Compound; Symmetry; Case; Theory; Result
W6Ag intermetallic; -; (110)-oriented film, approximately 8 Å thick, {521} in cubic notation, with rhenium replacing the outermost tungsten; DFT (r2SCAN); theoretical band gap 0.00 eV
CdSiN2; No. 33; (010) slab, 10.0 Å thick; HISS; theoretical band gap 3.28 eV
ZrTaC; C2/m; (110) surface, 6.1 Å film; SG4; E_vac − EF 2.87 eV
CoPSe; No. 29; arsenic on the phosphorus site, 1 out of 8; SevenNet-0 (machine-learned potential); substitution energy E_sub 0.47 eV
Nb3Mn7FeIn intermetallic; No. 156; -; DFT (r2SCAN); density of states within about 0.4 eV of the Fermi energy 1.177 states/eV per atom
In6AlPSb6; No. 1; neutral antimony vacancy (site 6 of 6), pure-element reservoirs, 28-atom supercell; DFT (PBEsol); energy of formation 2.17 eV
IrNiCu4 intermetallic; No. 123; (101) slab, 10.1 Å thick; DFT (r2SCAN); density of states within about 0.2 eV of the Fermi energy 0.807 states/eV per atom
scandium indium gallium nitride Sc2In2GaN5; No. 71; (010) slab, 4.6 Å thick; sX-LDA; theoretical minimum direct band gap 1.623 eV
TiIr3; P63/mmc; (0001) surface, 8.8 Å film; DFT (r2SCAN); E_surf 2.57 J/m²
FeCu2Al2In2 intermetallic; No. 22; -; vdW-DF-cx; net magnetization 0.19 Bohr magnetons per atom
ordered Mg0.5Zn0.5Te; No. 33; (010) slab, 8.9 Å thick; HISS; theoretical minimum direct band gap 3.583 eV
barium hafnium sulfide Ba2HfS4; No. 11; neutral sulfur vacancy (site 3 of 3), pure-element reservoirs, 28-atom supercell; DFT (PBEsol); energy of formation 4.14 eV